Calculations on a neutral Se vacancy (6-fold site) in Sb4Se3 (R-3m) (28-atom cell, Sb-rich) with rev-vdW-DF2 yield a formation energy of 1.45 eV.
Calculations on a neutral In vacancy (site 2 of 2) in In3Ga5P8 (Pmm2) (32-atom cell, from the pure elements) with LDA (remark: doubtful: it includes the strain energy of another functional's geometry) yield a formation energy of 3.93 eV.
With PBEsol, we obtain for a neutral Y vacancy defect (VY) in Y2ScAs2 (No. 127) (30-atom simulation cell, with respect to the elemental phases) a formation energy of 2.51 eV.
With PBEsol, we obtain for a neutral Zr vacancy defect (VZr) (14-fold site) in Zr6CoSe2 (No. 157) (27-atom simulation cell, with respect to the elemental phases) a formation energy of 2.52 eV.
With r2SCAN+rVV10, we obtain for a neutral Bi-on-In antisite defect (BiIn) (site 1 of 3) in BiIn3Sb2Te9 (No. 1) (30-atom simulation cell, with respect to the elemental phases) (remark: doubtful: it includes the strain energy of another functional's geometry) a formation energy of 0.35 eV.
With r²SCAN, we obtain for a neutral Au vacancy (site 3 of 3) in Sr2MgAu4Ge3 (P-4m2) (30-atom cell, from the pure elements) a formation energy of 1.55 eV.
With optPBE-vdW, we obtain for a neutral Cu vacancy defect (VCu) in BaCu2Al3 (No. 63) (24-atom simulation cell, with respect to the elemental phases) (remark: doubtful: it includes the strain energy of another functional's geometry) a formation energy of 1.24 eV.
Calculations on a neutral O vacancy in BaSnO3 (R-3) (40-atom cell, from the pure elements) with PBEsol yield a formation energy of 3.89 eV.
With PBEsol, we obtain for a neutral Zn vacancy defect (VZn) in ordered Cd0.75Zn0.25Se0.25Te0.75 (No. 6) (32-atom simulation cell, with respect to the elemental phases) a formation energy of 2.50 eV.
Calculations on the neutral Si self-interstitial (Si_i) in Mg3Y3PtSi2 (No. 189) (27-atom simulation cell, with respect to the elemental phases) with rev-vdW-DF2 (remark: doubtful: it includes the strain energy of another functional's geometry) yield a formation energy of 1.97 eV.
Calculations on a neutral S-on-Te antisite defect (STe) (site 1 of 2) in ordered ZnS0.25Se0.25Te0.5 (No. 160) (32-atom simulation cell, with respect to the elemental phases) with vdW-DF-C09 (remark: doubtful: it includes the strain energy of another functional's geometry) yield a formation energy of -1.18 eV.
With r²SCAN, we obtain for a neutral Ge-on-Sn antisite defect (GeSn) (site 2 of 4) in Sn2Ge5 (No. 1) (supercell of 28 atoms, under tin-rich conditions) a formation energy of -0.10 eV.
With r²SCAN, we obtain for a neutral W vacancy defect (Va_W) in V2W2CN3 (No. 42) (24-atom simulation cell, with respect to the elemental phases) a formation energy of 2.54 eV.
With r²SCAN, we obtain for a neutral Pd vacancy defect (VPd) (site 1 of 3) in Zr3Pd5 (No. 123) (supercell of 32 atoms, under zirconium-rich conditions) a formation energy of 1.23 eV.
Calculations on a neutral Hf-on-Nb antisite in Hf5NbN6 (R32) (48-atom cell, from the pure elements) with PBEsol yield a formation energy of -1.11 eV.
With LDA, we obtain for a neutral Mg vacancy defect (VMg) in MgZr3 (No. 59) (supercell of 32 atoms, under magnesium-rich conditions) (remark: doubtful: it includes the strain energy of another functional's geometry) a formation energy of 2.64 eV.
Calculations on the neutral Pt self-interstitial (Pt_i) in Sr2Pt4Ga3As (No. 21) (30-atom simulation cell, with respect to the elemental phases) with r²SCAN yield a formation energy of 1.06 eV.
With HSE06, we obtain for a neutral Sb-on-Mg antisite defect (SbMg) in KMg4Sb3 (No. 123) (32-atom simulation cell, with respect to the elemental phases) (remark: doubtful: it includes the strain energy of another functional's geometry) a formation energy of 2.33 eV.
Calculations on a neutral F vacancy defect (VF) (site 3 of 3) in Cs3CuF6 (No. 2) (30-atom simulation cell, with respect to the elemental phases) with PBEsol yield a formation energy of 2.00 eV.
With r2SCAN-L, we obtain for the neutral Ni self-interstitial (Ni_i) in Y2Ni4ZnAs3 (No. 115) (30-atom simulation cell, with respect to the elemental phases) (remark: doubtful: it includes the strain energy of another functional's geometry) a formation energy of 2.09 eV.
Calculations on a neutral Mo vacancy defect (VMo) in ordered W0.75Mo0.25 (No. 139) (supercell of 32 atoms, under tungsten-rich conditions) with r2SCAN+SOC yield a formation energy of 3.66 eV.
Calculations on a neutral Mn-on-Ga antisite defect (MnGa) in MoMnGaN (No. 164) (32-atom simulation cell, with respect to the elemental phases) with PET-OMat-S (machine-learned potential) yield a formation energy of 0.66 eV.
With HSE06, we obtain for a neutral Te vacancy defect (VTe) (site 5 of 5) in CdHg5SeTe5 (No. 1) (24-atom simulation cell, with respect to the elemental phases) (remark: doubtful: it includes the strain energy of another functional's geometry) a formation energy of 1.17 eV.
With PET-OMAD-S (machine-learned potential), we obtain for a neutral Cd-on-Zn antisite defect (CdZn) in BeCdZnTe3 (No. 156) (24-atom simulation cell, with respect to the elemental phases) a formation energy of 0.19 eV.
Calculations on a neutral Hf vacancy defect (VHf) in Hf2Ti3Rh (No. 166) (24-atom simulation cell, with respect to the elemental phases) with HSE06 (remark: doubtful: it includes the strain energy of another functional's geometry) yield a formation energy of 3.67 eV.
With r2SCAN+rVV10, we obtain for a neutral S vacancy (site 8 of 8) in Ta2NbWS8 (P3m1) (48-atom cell, from the pure elements) a formation energy of 3.99 eV.
With MACE-MPA-0 (machine-learned potential), we obtain for a neutral Cr vacancy defect (Va_Cr) in V6CrGe (No. 200) (32-atom simulation cell, with respect to the elemental phases) a formation energy of 2.50 eV.
Calculations on a neutral Zr vacancy defect (VZr) in ZrTi2N3 (No. 139) (30-atom simulation cell, with respect to the elemental phases) with SevenNet-l3i5 (machine-learned potential) yield a formation energy of 3.06 eV.
Calculations on a neutral Sn vacancy defect (VSn) (next to 4 Ge) in ordered Sn0.4Ge0.3Si0.3 (No. 8) (30-atom simulation cell, with respect to the elemental phases) with HSE06 (remark: doubtful: it includes the strain energy of another functional's geometry) yield a formation energy of 0.55 eV.
Calculations on a neutral Hf vacancy defect (VHf) in ordered Hf0.5Ti0.5CuGe2 (No. 99) (32-atom simulation cell, with respect to the elemental phases) with optPBE-vdW (remark: doubtful: it includes the strain energy of another functional's geometry) yield a formation energy of 2.94 eV.
With MACE-MPA-0 (machine-learned potential), we obtain for a neutral Nb vacancy (site 4 of 4) in TiNb4TaC6 (P1) (36-atom cell, from the pure elements) a formation energy of 4.93 eV.
With r²SCAN, we obtain for a neutral O vacancy defect (VO) (site 1 of 2) in ScInO3 (No. 146) (40-atom simulation cell, with respect to the elemental phases) a formation energy of 5.41 eV.